Ag diffusion in fcc Cu along the Σ3 (111) symmetric tilt grain boundary with tilt axis [11̄0]; r2SCAN meta-GGA (remark: this method missed its lab check); segregation energy, E_seg, with respect to the most stable bulk site in Cu (negative for attraction): 0.00 eV